First-principles data

clean Si(001)-2×1, band of the As-H stretch of AsH2 bonded to Ge (the higher in wavenumber of 2 such; one mode per cell) at the reacting site after the step AsH3(g) → AsH2* + H* (at neighbouring atoms of two dimers in one row (bare Ge and bare Ge)), 2.4 nm² cell by r2SCAN+rVV10 (remark: the product may have lower forms) => average length of the stretching bonds 1.523 Å, Cartesian spring constant between the bonded atoms along the internuclear axis 16.6 eV/Å²
amorphous SiO₂ surface carrying 4.1 × 10¹⁴ OH/cm², band of the antisymmetric C-H stretch of CH2 bonded to C and N (2 modes per cell) at the reacting site before the step O-H* + O-Hf(NEtMe)3* → (O)2Hf(NEtMe)2* + HNEtMe (earlier: Hf(NEtMe)4 binds at O-H and loses NEtMe as HNEtMe), cell area 1.5 nm² by r2SCAN+rVV10 (remark: one small patch, and a learned potential made the glass) => average length of the stretching bonds 1.102 Å, Cartesian spring constant between the bonded atoms along the internuclear axis 27.3 eV/Å²
β-Si₃N₄(0001) surface terminated with 6.0 NH₂ and 6.0 NH per nm², band of the symmetric N-H stretch of hydrogen-bonded NH2 bonded to Si (one mode per cell) at the reacting site after the step N-H* + HfCp(NMe2)3 → N-Hf(C5H5)(NMe2)2* + HNMe2, cell area 1.5 nm² by rev-vdW-DF2 (remark: the product may have lower forms) => average length of the stretching bonds 1.026 Å